DFT results

When Si on the In site in cubic In₂O₃ (S₆ site of the In sublattice, net charge +1) is calculated with HSE06, the interatomic separation r(Si-O) for the 6 O atoms closest to Si is 1.86 angstrom and the radial force constant kr between Si and each of its 6 nearest O neighbours is 0.9 eV/Å². When an O atom (in C8H10O2Ru; bonded to C, and to W of the surface) of reacted tricarbonyl(2,3-dimethylbutadiene)ruthenium (split into C8H10O2Ru (on W) and CO (on W)) on uncovered (110) face of tungsten (θ = 0.88 nm⁻²) is calculated with RPBE ΔSCF on r2SCAN+rVV10 geometries (remark: not checked against measurements; other products may be lower), the O 1s XPS chemical shift with respect to O bound to C in gas-phase Ru(DMBD)(CO)₃, aligned to the vacuum level by adding the adsorbate-free surface's work function is -3.48 eV.